First-principles data

Calculations on Mo on In's site next to Si on In's site in bixbyite In2O3 (space group Ia-3) (charge +2, spin 1, on the In site with 6 O at a mean 2.19 Å and the In site with 6 O at a mean 2.19 Å, about C1 symmetry, nucleus: In with 6 O at 2.15 to 2.37 Å, 3.3 Å from the atom with the most spin) with PBEsol on HSE06 geometries yield a NQCC of ¹¹⁵In of 190 MHz and a Voronoi spin population of the atom of 0.022 electrons.